Computed values

[r²SCAN] Nb2V3Ge (P63/mmc): resistivity times mean free path along worst axis = 14.4 ×10⁻¹⁶ Ω m²
[r²SCAN] SrIrIn2 (Cmcm): resistivity times mean free path along worst axis = 35.3 ×10⁻¹⁶ Ω m²
[r2SCAN+rVV10] BaTiTe3 (P63/mmc): resistivity times mean free path along worst axis = 68.2 ×10⁻¹⁶ Ω m²
[r²SCAN] PdIn4 (P4/mmm): resistivity times mean free path along worst axis = 11.0 ×10⁻¹⁶ Ω m²
[r2SCAN+rVV10] Cu3SbTe4 (I-42m): resistivity times mean free path along worst axis = 67.0 ×10⁻¹⁶ Ω m²
[r²SCAN] ZnGe12Si16P3 (P1): resistivity times mean free path along worst axis = 171 ×10⁻¹⁶ Ω m²
[r2SCAN+U+rVV10] Na2AgMnBr6 (P1): resistivity times mean free path along worst axis = 146 ×10⁻¹⁶ Ω m², spin polarisation of current = 100 %
[r²SCAN] Sc2Hf6Zr (C2/m): resistivity times mean free path along worst axis = 24.4 ×10⁻¹⁶ Ω m²
[r²SCAN] BaSrPd2Tl4 (Amm2): resistivity times mean free path along worst axis = 23.2 ×10⁻¹⁶ Ω m²
[r²SCAN] MgCu2In (P63/mmc): resistivity times mean free path along worst axis = 16.3 ×10⁻¹⁶ Ω m²
[r²SCAN] LiYb2Pt2 (Immm): resistivity times mean free path along worst axis = 20.5 ×10⁻¹⁶ Ω m²
[r2SCAN+rVV10] Ag2PbAuBr8 (P2/m): resistivity times mean free path along worst axis = 121 ×10⁻¹⁶ Ω m², spin polarisation of current = -60 %